DFT results

When an O atom (bonded to C, and to Hf of the surface) of intact adsorbed CO2 on amorphous HfO2 with 6.7 F per nm² (coverage 0.84 per nm²) is calculated with HSE06 ΔSCF on r2SCAN+rVV10 geometries (remark: its lab check passed, but had no case like this; one small patch, and a learned potential made the glass; the surface is metastable, as it has a lower form; a bond of the surface opens), the O 1s core-level binding energy (CLBE, from the surface's pre-adsorption vacuum level, aligned to one measured peak) is 541.36 eV and the O 1s core-level shift with respect to the substrate line is 5.73 eV. We ran HISS on Fe on Ga's site next to a vacancy of Ga in wurtzite GaN (space group P63mc) (net spin 6 μB at charge -2 and 5 μB at charge -3, in a metastable form at charge -3) (remark: the spin is unsure; such values missed their lab check) and found that its relaxation energy in charge state -2, from the equilibrium geometry of charge state -3 is 0.70 eV, its Huang–Rhys S of the final charge state -2 after a vertical transition at the geometry of charge state -3 is 16, its effective vibrational energy ħΩ of the charge -2 state along the -2/-3 configuration coordinate is 39 meV, its relaxation energy in charge state -3, from the equilibrium geometry of charge state -2 is 0.74 eV, its Huang–Rhys S of the final charge state -3 after a vertical transition at the geometry of charge state -2 is 16 and its effective vibrational energy ħΩ of the charge -3 state along the -2/-3 configuration coordinate is 43 meV. We ran LAK with a full core hole on r2SCAN geometries on an O atom (neighbours Ga at 1.86 Å (which has 4 O), Ga at 2.09 Å (4 O), In at 2.17 Å (6 O), In at 2.33 Å (6 O); 2.36 Å from the defect) at an O vacancy (charge 0; the missing O was bonded to 1 In and 2 Ga; nearest metals In at 1.5 Å, Ga at 1.6 Å, Ga at 2.4 Å, Zn at 2.7 Å and In at 3.4 Å) in In-Ga-Zn oxide (amorphous, 3:1:1 metal atomic ratio) (1 eV smearing, energy calibration from the experimental ZnO peak position) (remark: not checked against measurements; a learned potential made the glass) and found that its O K-edge XANES peak height (absolute cross section, peak 1 of 2) is 1.16 Mb and its O K-edge XAS peak cross-section (peak 2 of 2) is 1.03 Mb. When the Ta-O pair (Ta_{Hf}–O_{i}) in ordered Hf0.5Zr0.5O2 (space group Pc) (polar orthorhombic phase, Hf and Zr in alternate (001) planes, charge -2, spin 1/2, about C1 symmetry, nucleus: O with 2 Zr at 2.07 to 2.17 Å, 1 Hf at 2.08 Å and 1 Ta at 2.65 Å, 2.65 Å from the atom with the most spin) is calculated with HSE06, the ¹⁷O A-tensor eigenvalue of smallest magnitude is -3.44 MHz, the ¹⁷O HFC principal value Aii (second largest in magnitude) is -3.52 MHz, the ¹⁷O principal hyperfine coupling constant (largest in magnitude) is -4.98 MHz and the A_iso^core(¹⁷O) is -0.07 MHz. We ran PBEsol on the band of the antisymmetric Si-Cl stretch of Cl bonded to Si (one mode per cell) at the reacting site after the step O-H* + Si(nPr)Cl3 → O-Si(nPr)Cl2* + HCl on amorphous SiO2 surface with 4.1 OH groups per nm² (1.5 nm² surface cell) (remark: not checked against measurements; one small patch, and a learned potential made the glass; the product may have lower forms) and found that its absolute IR intensity A per cell (E-field perpendicular to the surface) is 42 km/mol. We ran r2SCAN on HSE06 geometries on F on O's site next to a vacancy of Mg in MgO (space group Fm-3m) (charge +1, spin 1, about Cs symmetry, nucleus: O with 6 Mg at 2.05 to 2.14 Å, 5.91 Å from the atom with the most spin) (remark: HSE06, which gave the structure, may spread the hole too far) and found that its ¹⁷O quadrupole coupling constant is -0.66 MHz and its integrated spin magnetization in the atom's Voronoi volume is 0.035 electrons. When the reaction Zn-O + H2 → Zn-H + H-O of one molecule with one Zn-O bond in ZnSnO3 in the amorphous state (one typical site: 1.99 Å bond, attacked Zn with 4 O neighbors, leaving O with 4 Zn neighbors, angles to the bond 90°, 109° and 113°) is calculated with r2SCAN+rVV10 (remark: this method missed its lab check on reaction energies; a learned potential made the glass; other bonds change too; the search is unsure in glasses with a metal; reducing the cations instead may be far more favourable), the energy of the product minus that of the free molecule plus the empty glass is 0.80 eV. When the reaction Ru(PhEt)(chd)* → Ru(cyclo[CH2CHCHCHCHCH])(PhEt)* + H* on Ru(10-15) precovered with 1.2 PhEt per nm² (1.69 nm² cell, PhEt: ethylbenzene, chd: 1,3-cyclohexadiene) is calculated with harmonic transition-state theory on rev-vdW-DF2 (remark: this method missed its lab check on clean surfaces' barriers; may be too fast, as any rise to the separated fragments isn't counted), the decadic logarithm of the reactive sticking coefficient at 300 °C in the absence of blocking by the layer is 0.0. When F_O in amorphous In-Ga-Zn-O (In:Ga:Zn = 1:3:6) (oxygen position formerly bound to gallium (1.93 Å) and zinc (1.96, 1.99, 2.05 Å), electron chemical potential at the CBM, atomic references ½F2 and ½O2) is calculated with r2SCAN (remark: a learned potential made the glass; not checked against measurements; one site in one model; includes a lasting rearrangement of the glass), the formation energy of the defect in the +1 charge state is -1.28 eV. When C on N's site next to Y on Al's site in wurtzite AlN (space group P63mc) (in its lowest form at each charge) is calculated with HSE06 (remark: not checked against measurements), the ΔV_rel (q = +3, EF = EV) is 18.9 Å³, the relaxation volume ΔV_rel of the +3 charge state, Fermi energy at the conduction band edge is 39.9 Å³, the slope of defect formation energy vs. (001) biaxial tensile strain, charge state +3, Fermi level at VBM is -211 meV/%, the dE_f/dε for uniaxial stress ∥ [100] (ε > 0 in tension, q = +3, EF = E_VBM, min. over orientations) is -114 meV/% and the max. dE_f/dε over orientations (uniaxial stress ∥ [100], tensile ε > 0, q = +3, EF = E_VBM) is -26 meV/%. When polar o-Hf0.5Zr0.5O2 with 12.5% of the cations replaced by Ce ((001) film, -2% biaxial strain, Hf14Zr14Ce4O64 SQS cell, homogeneous polarization switching via Pbcm with O crossing the cation planes) is calculated with HSE06 on r2SCAN+rVV10 geometries (remark: not checked against measurements), the polarization reversal barrier is 156.9 meV per formula unit. When a (20-21)-oriented surface of hexagonal Co (space group P63/mmc) (vicinal, unreconstructed, terrace plane: (10-11), terrace termination: short d12, edge termination: lowest PBEsol energy, min. CN: 8 (Co)) is calculated with RPBE on rescaled PBEsol geometries (remark: not checked against measurements), the work function φ is 4.54 eV. Measurements on Co (phase not stated) find a work function of 5 eV (typical literature value). When a substrate-free film with 6 layers of cations cut parallel to (-201) from a theta-phase Al2O3 crystal (C2/m) (indexed with a = 11.8 Å, b = 2.9 Å, c = 5.6 Å, (2×1) slab, each surface with 2 adsorbed H2O per 41 Å²) is calculated with PBEsol on r2SCAN+rVV10 geometries (remark: not checked against measurements), the E − E(bulk R-3c corundum + free H2O) at 0 K is 74.8 meV per cation and the energy of the parent crystal relative to bulk α (corundum, R-3c) is 94.7 meV per cation. We ran transition-state theory on r2SCAN+rVV10 on the Fe monomer at an A step (square microfacet) on Ag(111) (remark: this method missed its lab check on barriers) and found that its hop frequency per pathway for crossing the descending step at 25 °C is 890 s⁻¹, its hop frequency per pathway for crossing the descending step at 100 °C is 72000 s⁻¹, its hop frequency per pathway for crossing the descending step at 250 °C is 1.1e+07 s⁻¹ and its hop frequency per pathway for crossing the descending step at 400 °C is 1.7e+08 s⁻¹. When Fd-3m diamond containing 1.4×10²¹ cm⁻³ of substitutional Bi (0.781% of all C sites) (neutral dopants in a periodic supercell, undoped r2SCAN lattice parameters, without SOC) is calculated with HSE06 on r2SCAN geometries (remark: not checked against measurements; its carriers are neither clearly free nor bound), the dopant-induced shift of the lowest CBM sublevel is -0.207 eV, the spectral weight of the lowest level of the split conduction band edge is 40 %, the shift of the second-lowest split CBM level upon doping is -0.116 eV and the spectral weight of the second-lowest level of the split conduction band edge is 49 %. When O on As's site next to a vacancy of Al in zinc-blende AlAs (space group F-43m) (charge -2, C3v symmetry, local vibrational mode: the highest of 4, 2-fold degenerate) is calculated with PBEsol at r2SCAN's lattice, the ω_harm (64-site cell, 1 k-point) is 460 cm^-1. When an O atom (bonded to 3 Ga; 3.10 Å from the defect) at an O vacancy holding one H (charge -1; as H on metal; the missing O was bonded to 3 Ga; nearest metals Ga at 1.7 Å, Ga at 1.7 Å, Ga at 2.0 Å, Ga at 3.3 Å and Ga at 3.3 Å) in Ga2O3 in the amorphous state is calculated with r2SCAN (remark: not checked against measurements; a learned potential made the glass; metals trap two of the electrons; without the cell's charged background, about 0.2 eV higher per unit of positive charge; with the core hole its sign may differ), the initial-state O 1s binding energy relative to the average for oxygen in the defect-free film is 0.38 eV and the initial-state ΔBE(O 1s) vs. the same atom without the defect is -0.12 eV. When the reaction Co(tmeda)Cl2(g) + 5/3 AlI3(g) → CoAl(s) + 2/3 AlCl3(g) + 1/2 C2H4(g) + 2 HCN(g) + 5/2 I2(g) + 3 CH4(g) (tmeda: tetramethylethylenediamine) is calculated with ωB97M(2) with measured sublimation enthalpies and rev-vdW-DF2's formation energy of the solid (remark: the same calculation in ωB97M-V missed its lab check), the enthalpy of reaction at 298 K is 4.48 eV. When Sr at the La position in rhombohedral LaAlO3 (space group R-3c) (charge state -1) is calculated with r2SCAN (remark: such values missed their lab check), the mean initial-state O 1s binding energy shift of 3 atoms at 2.6 Å from the defect centre, relative to the pristine crystal is -0.30 eV, the mean initial-state O 1s binding energy shift of 6 atoms at 2.7 Å from the defect centre, relative to the pristine crystal is -0.20 eV and the mean initial-state O 1s binding energy shift of 3 atoms at 2.9 Å from the defect centre, relative to the pristine crystal is -0.14 eV. When Pt diffusion in bulk fcc Ir is calculated with RPBE (remark: the same calculation in r2SCAN missed its lab check), the relative stability of substitutional Pt (energy above the lowest-energy Pt state there) is 0.00 eV and the substitutional platinum–iridium vacancy pair energy relative to the most stable platinum state there is 1.42 eV. We ran r2SCAN+rVV10 on the band of the rock of NH2 bonded to Hf (one mode per cell) at the reacting site after the step N-HfCl2(NH2)* + NH3 → N-HfCl(NH2)2* + HCl (earlier: HfCl4 binds at N-H and loses Cl as HCl, then NH3 replaces the grafted group's Cl with NH2, releasing HCl) on β-Si3N4(0001) with 6.0 NH2/nm² and 6.0 NH/nm² (1.5 nm² surface cell) (remark: the product may have lower forms; less sure, as it couples to atoms that were held) and found that its weight of the assigned motion in the band is 63 %. We ran ωB97M-V/SMD//B3LYP-D4 on the aqueous cleavage of the Sn-O bond of Sn(CH3)(OH)2-OSn(OH)2CH3 (a cluster model of a tin-oxo resist) by HF with H3O⁺ (via initial addition of the incoming ligand to the metal, 1 M etchant as a preformed complex, 3 added explicit waters) (remark: this method missed its lab check; includes the metal's uptake of water; the metal may hold too few waters; forms with a further bridge, which can be much lower, were left out) and found that its ΔG(INT) relative to isolated reactants (bond unbroken, new metal-bound group other than H₂O, T = 25 °C) is -97.3 kJ/mol, its ΔG‡ of the second TS (Sn–O scission with H transfer, 25 °C) measured from the separated reactants is -63.4 kJ/mol and its G_rel of the product complex (25 °C, reference: infinitely separated reactants) is -82.0 kJ/mol. When gaseous GeCl3(hfac)⁺ (doublet, cation of: trichloro(hexafluoroacetylacetonato)germane) is calculated with ωB97X-D3(BJ), the Hirshfeld partial charge on germanium is 0.53 e, the least positive chlorine partial atomic charge (Hirshfeld) is -0.01 e, the most positive Cl net atomic charge by Hirshfeld partitioning is 0.01 e, the Hirshfeld partial charge on the hexafluoroacetylacetonate ligand is 0.49 e, the Hirshfeld spin on Ge is 0.01 and the Hirshfeld spin population per Cl atom is 0.00. We ran r2SCAN on vacancy-mediated migration of Si in cubic HfC (hafnium carbide) (space group Fm-3m) (on the C sublattice, in a pair with one C vacancy) (remark: not checked against measurements) and found that its binding energy of the solute–vacancy pair (positive values mean binding) is 0.13 eV.